Simulation summary

Calculations on Ag4 Au1 In4 Li5 O20 Sc6 (C2/m, #12) with r²SCAN yield a rigidity modulus of 40 GPa and a Young's modulus of 107 GPa.
With r²SCAN, we obtain for Co5 Mo6 Si2 (C2/m, #12) a rigidity modulus of 148 GPa and a Young's modulus of 372 GPa.
Calculations on Al1 Si1 Y2 (P21/m, #11) with r²SCAN yield a rigidity modulus of 57 GPa and a Young's modulus of 137 GPa.
Calculations on Ga1 Hf3 Ni4 Sn3 Ta1 (P-42m, #111) with r²SCAN yield a rigidity modulus of 88 GPa and a Young's modulus of 221 GPa.
With r²SCAN, we obtain for Ag3 Ga1 Sc4 (P4/mmm, #123) a rigidity modulus of 39 GPa and a Young's modulus of 103 GPa.
Calculations on B6 O18 Pb1 Sr6 Zr1 (R-3, #148) with r²SCAN+rVV10 yield a rigidity modulus of 37 GPa and a Young's modulus of 93 GPa.
With r²SCAN+rVV10, we obtain for Ba4 O16 Rb5 Ta4 (Cmmm, #65) a rigidity modulus of 26 GPa and a Young's modulus of 63 GPa.
Calculations on O12 Si4 Sr2 Th1 (P4/nbm, #125) with GGA-PBEsol yield a rigidity modulus of 59 GPa and a Young's modulus of 152 GPa.
With r²SCAN, we obtain for ordered Hg0.25Cd0.5Zn0.25O (I-4, #82) a rigidity modulus of 16 GPa and a Young's modulus of 45 GPa.
Calculations on Al2 Co6 Ga7 Ir2 (P-3m1, #164) with GGA-PBEsol yield a rigidity modulus of 81 GPa and a Young's modulus of 213 GPa.
With r²SCAN, we obtain for Mo7 Se8 (P-1, #2) a rigidity modulus of 35 GPa and a Young's modulus of 86 GPa.
Calculations on Cu2Co2Te5Se (Pmmn) with r²SCAN yield a rigidity modulus of 29 GPa and a Young's modulus of 76 GPa.
Calculations on Na2 Sc3 Te4 (P-3m1, #164) with r²SCAN+rVV10 yield a rigidity modulus of 14 GPa and a Young's modulus of 35 GPa.
Calculations on Ba25 O32 Ra7 (P-6m2, #187) with r²SCAN yield a rigidity modulus of 29 GPa and a Young's modulus of 76 GPa.
Calculations on Ac1 S3 Y1 (Pnma, #62) with r²SCAN+rVV10 yield a rigidity modulus of 31 GPa and a Young's modulus of 82 GPa.
Calculations on Ga2 Ge1 Mg1 P4 (I-4, #82) with r²SCAN+rVV10 yield a rigidity modulus of 44 GPa and a Young's modulus of 113 GPa.
Calculations on Nd4 Pb1 Te3 (I4/mmm, #139) with r²SCAN+rVV10 yield a rigidity modulus of 33 GPa and a Young's modulus of 84 GPa.
With r²SCAN, we obtain for Cr1 Si4 Tc8 W3 (Pm-3m, #221) a rigidity modulus of 117 GPa and a Young's modulus of 308 GPa.
With r²SCAN, we obtain for Co5NiGeSi (Pmmn) a rigidity modulus of 84 GPa and a Young's modulus of 223 GPa.
Calculations on Al2 Pd1 Ru1 (Pmma, #51) with r²SCAN yield a rigidity modulus of 98 GPa and a Young's modulus of 252 GPa.
With r²SCAN+rVV10, we obtain for K4CdAs2 (R-3m) a rigidity modulus of 8 GPa and a Young's modulus of 21 GPa.
Calculations on MoC (P42mc) with r²SCAN yield a rigidity modulus of 255 GPa and a Young's modulus of 621 GPa.
Calculations on Li4Ca2MgSi2N6 (C2/m) with r²SCAN yield a rigidity modulus of 90 GPa and a Young's modulus of 212 GPa.
Calculations on scandium(III) telluride (P21/m, #11) with r²SCAN+rVV10 yield a rigidity modulus of 22 GPa and a Young's modulus of 56 GPa.
With r²SCAN, we obtain for Zn9In(CN2)10 (P1) a rigidity modulus of 23 GPa and a Young's modulus of 62 GPa.
Calculations on ordered Hf0.5Zr0.5I4 (P-1, #2) with r²SCAN yield a rigidity modulus of 4 GPa and a Young's modulus of 11 GPa.
With r²SCAN+rVV10, we obtain for LiOH·H2O (C2221) a rigidity modulus of 19 GPa and a Young's modulus of 48 GPa.
With r²SCAN, we obtain for Ga1 Ge1 Se1 (R-3m, #166) a rigidity modulus of 18 GPa and a Young's modulus of 45 GPa.
Calculations on Co1 Fe1 Pt7 (P312, #149) with r²SCAN yield a rigidity modulus of 85 GPa and a Young's modulus of 230 GPa.
Calculations on Bi4AuTe3 (R-3m) with r²SCAN+D4 yield a rigidity modulus of 17 GPa and a Young's modulus of 44 GPa.
Calculations on Zr9N10 (P63/mmc) with GGA-PBEsol yield a rigidity modulus of 126 GPa and a Young's modulus of 323 GPa.
Calculations on Bi2 Co1 Mn4 (I4/mcm, #140) with r²SCAN yield a rigidity modulus of 33 GPa and a Young's modulus of 85 GPa.